Computed values

compound & system & theory & remark & result \\
\hline
S incorporated at one Si lattice site lying 4.2 Å under the mixed Ru/Si termination of CsCl-type RuSi(110) & - & RPBE on rescaled rev-vdW-DF2 geometries & the same calculation in rev-vdW-DF2 missed its lab check on pure metals & S_Si defect formation energy with chemical potentials from gas-phase H$_{2}$S minus H$_{2}$ for S and the elemental solid for Si 2.56 eV \\
I substituting for one Ru atom 2.3 Å beneath the stepped Ru(10$\bar{1}$5) surface & - & rev-vdW-DF2 & this method missed its lab check on pure metals; metastable, as a structure with a displaced host atom lies over 1 eV lower & substitutional formation energy E$_{f}$ (μ_I from gaseous HI minus 1/2 H$_{2}$, μ_Ru from bulk solid Ru) 3.28 eV; impurity segregation energy, E(this site) − E(same site type 3.9 Å deep) -0.21 eV \\
P in place of one Al atom 2.7 Å below the Al-terminated γ-TiAl(110) surface & indices of the four-atom cell & BEEF-vdW on rescaled rev-vdW-DF2 geometries & the same calculation in rev-vdW-DF2 missed its lab check on pure metals & substitution energy of P for Al (P referenced to gas-phase PH$_{3}$ minus 3/2 H$_{2}$, Al to solid Al) -0.43 eV; impurity segregation energy, E(this site) − E(same site type 5.5 Å deep) 0.09 eV \\
(112) slab of tetragonal MoSi$_{2}$ with one Sn atom substituted at the Mo site 3.1 Å below its Si-terminated surface & - & RPBE on rescaled rev-vdW-DF2 geometries & the same calculation in rev-vdW-DF2 missed its lab check on pure metals; metastable, as a structure with a displaced host atom lies lower & substitutional energy of Sn at the Mo site (reference states: crystalline α-Sn and Mo) 4.25 eV; impurity segregation energy, E(this site) − E(same site type 5.0 Å deep) -0.71 eV \\
substitutional B at a site 1.2 Å below the Cu(110) surface & B displaced from the lattice site after relaxation & RPBE on rescaled rev-vdW-DF2 geometries & the same calculation in rev-vdW-DF2 missed its lab check on pure metals; a whole plane shifted sideways, so it may depend on the slab's size & substitution energy of B for Cu (B referenced to gas-phase BH$_{3}$ minus 3/2 H$_{2}$, Cu to solid Cu) 0.54 eV \\
substitutional Co at a site 4.4 Å below the Ir(111) surface & - & RPBE on rescaled rev-vdW-DF2 geometries & the same calculation in rev-vdW-DF2 missed its lab check on pure metals & energy of substituting an atom from ferromagnetic solid cobalt for iridium, with the removed atom going to solid iridium 0.15 eV \\
Ge in place of one Si atom 5.0 Å below the Ni/Si-terminated NiSi(010) surface & axes b < a < c & BEEF-vdW on rescaled rev-vdW-DF2 geometries & the same calculation in rev-vdW-DF2 missed its lab check on pure metals & energy to replace one silicon atom with germanium using the elemental solids as reservoirs 0.53 eV \\
substitutional Ag on one Al site 1.1 Å below the Al-terminated Al$_{3}$Ta(110) surface & - & r2SCAN+rVV10 on rescaled rev-vdW-DF2 geometries & the same calculation in rev-vdW-DF2 missed its lab check on pure metals & energy to replace one aluminum atom with silver using the elemental solids as reservoirs 1.24 eV; impurity segregation energy, E(this site) − E(same site type 4.0 Å deep) -0.27 eV \\